La-Al compound LaAl (Cmcm), Cd atom occupying an Al lattice site (Cd_Al) (10-fold site), substitution level 1/16 by PBEsol -> average DOS within approximately ±0.4 eV of the Fermi level 0.710 states/eV per atom
Ca-Ir-Pt-Al compound Ca2IrPt3Al4 (C222), Sn atom occupying an Al lattice site (Sn_Al) (site 1 of 3), substitution level 1/12 by r2SCAN -> substitutional energy 0.90 eV
copper iridium sulfide (CuIrS2) (R-3m), (11-20) slab, t_film = 14.3 Å by HSE12s -> theoretical smallest valence-to-conduction band gap at the same k-point 1.310 eV
lanthanum tin oxide (La2SnO5) (Pbam), (010) slab, t_film = 9.7 Å by HSE06 -> electron affinity 1.50 eV
Hf5IrGa2 (Fmmm), neutral Ga vacancy, 32-atom cell by SOGGA -> average DOS within approximately ±0.4 eV of the Fermi level 1.018 states/eV per atom
Ru2IrSi3 (P4/mmm), (101) surface, 8.4 Å film by HSEsol (remark: doubtful: it includes the strain energy of another functional's geometry) -> surface energy γ 2.12 J m⁻²
calcium silver gallium germanide (Ca2AgGa3Ge4) (C222), Li atom occupying a Ga lattice site (Li_Ga) (4-fold site), substitution level 1/9 by PBEsol -> substitutional energy -1.07 eV
Ti-Ta-Nb-Rh compound TiTaNbRh (P4mm), (110) slab, t_film = 9.0 Å by mBEEF (remark: doubtful: it includes the strain energy of another functional's geometry) -> surface energy γ 2.25 J m⁻²
Y-Pd-In compound Y5Pd4In (P4/mmm), La atom occupying an Y lattice site (La_Y) (14-fold site), substitution level 1/20 by SG4 -> average DOS within approximately ±0.4 eV of the Fermi level 0.676 states/eV per atom
magnesium rhodium aluminum silicide (Mg3RhAl3Si2) (P-62m) by OFR2 (remark: doubtful) -> average DOS within approximately ±0.2 eV of the Fermi level 0.377 states/eV per atom
nickel hafnium germanide (Ni6HfGe4) (P-6m2), neutral Ni vacancy (V_Ni) (11-fold site), 33-site supercell by HSE06 -> average DOS within approximately ±0.4 eV of the Fermi level 0.359 states/eV per atom
hafnium silicide (Hf2Si) (I4/mcm) by mBEEF -> average DOS within approximately ±0.4 eV of the Fermi level 0.424 states/eV per atom
La8Ge5As (I-4), neutral Ge vacancy (V_Ge) (site 1 of 2), 28-site supercell, all Δμ = 0 relative to the elemental phases by PBEsol -> formation energy 2.55 eV
nickel selenide (Ni2Se3) (R-3c) by HSE12 -> average DOS within approximately ±0.4 eV of the Fermi level 0.392 states/eV per atom
Sc-Ru-Pt compound Sc3RuPt2, (10-10) surface slab, slab thickness ca. 12 Å, Miller indices {211} in the underlying cubic lattice, Cu substitution at the outermost Pt positions by HSE06 -> vacuum work function 3.37 eV
La2Ir3AgSb4 (P-4m2), In substituting for Ir (4-fold site), 1 in 12 by PBEsol -> average DOS within approximately ±0.4 eV of the Fermi level 0.402 states/eV per atom